Calculated properties

At the HSE06 hybrid DFT level, CdAg2GeTe2S2 in No. 5 shows a theoretical minimum direct band gap of 1.04 eV.
At the HSE06 hybrid DFT level, SnK4O4 in No. 2 shows a theoretical minimum direct band gap of 4.07 eV.
At the HSE06 hybrid DFT level, Zn4RbP3 in No. 123 shows a theoretical minimum direct band gap of 0.99 eV and a theoretical band gap with SOC of 0.97 eV.
At the HSE06 hybrid DFT level, ordered inverse spinel SnZn2O4 in No. 91 shows a theoretical minimum direct band gap of 3.26 eV and a theoretical band gap with SOC of 3.26 eV.
At the HSE06 hybrid DFT level, AuTaO3 in C2/m shows a theoretical minimum direct band gap of 2.57 eV and a theoretical band gap with SOC of 2.42 eV.
At the HSE06 hybrid DFT level, Nb4Ca5O15 in No. 165 shows a theoretical minimum direct band gap of 4.70 eV and a theoretical band gap with SOC of 4.61 eV.
At the HSE06 hybrid DFT level, alpha-KHF2 shows a theoretical minimum direct band gap of 9.54 eV.
According to HSE06 hybrid DFT, ZnCd2S3 in No. 9 has a theoretical minimum direct band gap of 2.44 eV.
At the HSE06 hybrid DFT level, AlTmO3 perovskite (remark: 4f levels left out) shows a theoretical minimum direct band gap of 7.91 eV.
At the HSE06+D3 level, ordered Mg0.5Hg0.5Te in No. 160 shows a theoretical minimum direct band gap of 1.15 eV, a theoretical band gap with SOC of 0.86 eV, a mass density of 6.10 g/cm3 and an energy above the lowest-energy combination of other phases of 44 meV/atom.
At the HSE06 hybrid DFT level, W4CuLa2TlO16 in No. 1 shows a theoretical minimum direct band gap of 3.29 eV, a theoretical band gap with SOC of 3.16 eV, a mass density of 7.33 g/cm3 and an energy above the lowest-energy combination of other phases of 36 meV/atom.
According to HSE06 hybrid DFT, orthorhombic SrCsCl3 in No. 62 has a theoretical minimum direct band gap of 6.81 eV and a theoretical band gap with SOC of 6.76 eV.
According to HSE06 hybrid DFT, Rb2CO3 in No. 14 has a theoretical minimum direct band gap of 5.31 eV.
According to HSE06 hybrid DFT, Pr2SrO4 in No. 62 (remark: 4f levels left out) has a theoretical minimum direct band gap of 4.66 eV.
At the r2SCANh level, LiInC2N4 in No. 60 shows a theoretical minimum direct band gap of 4.23 eV, a theoretical band gap with SOC of 4.23 eV, a mass density of 3.55 g/cm3 and an energy above the lowest-energy combination of other phases of -21 meV/atom.
At the HSE06+D3 level, NaCsTe in No. 129 shows a theoretical minimum direct band gap of 3.22 eV, a theoretical band gap with SOC of 2.82 eV, a mass density of 4.22 g/cm3 and an energy above the lowest-energy combination of other phases of -51 meV/atom.